DFT results

matlockite-type PbFBr by RPA@r2SCAN -> energy of formation -1.84 eV/atom
GaNi4Sc5 (space group P4/mmm, #123) by PBEsol+DMFT -> calculated band gap 0.00 eV
AgCuSb2O4 (space group Pmn2_1, #31) by r²SCAN -> density 6.763 g/cm³, mean distance to the nearest neighbour 2.031 Å, lattice constant a 3.402 Å, lattice constant b 5.437 Å, lattice constant c 12.72 Å, mean distance from the O site to its first shell of neighbours 2.176 Å
Zn2Cd4S3Se3 (space group C2/m, #12) by SevenNet-l3i5 (machine-learned potential) -> volume 21.3 Å³/atom
CuPd4 (space group I4/m, #87) by MVS -> density of states within about 0.2 eV of the Fermi level 1.627 states/eV per atom
9R perovskite barium metasilicate, (0001) biaxial strain, ε = +1.5% by rigid-ion Morse (force field) -> energy relative to the unstrained cell 5.294 meV/atom, mean in-plane stress, positive in tension 4.431 GPa
PbCd3S3Se (space group R3m) by r²SCAN -> mean electron mass 0.29 m_e
Ru8Co (space group I4/mmm, #139) by MACE-MPA-0 (machine-learned potential) (remark: without LO-TO splitting) -> top optical phonon 197 cm-1
MgBa2SeO6 (space group Fm-3m, #225), (001) biaxial strain, ε = +1.2% by HSE -> calculated smallest direct gap 2.501 eV, median energy of the optical transitions 11.19 eV
HfNi4S4 (space group I-42m) by r2SCAN+rVV10 -> energy of formation -0.60 eV/atom
Al2Ba3Se6 (space group I4/mmm, #139) by HSE (remark: doubtful: it includes the strain energy of another functional's geometry) -> energy of formation -1.66 eV/atom
Zn3MgCdO5 (space group P1, #1), uniaxial [010] strain of +2.4%, laterally clamped by r²SCAN -> calculated smallest direct gap 1.223 eV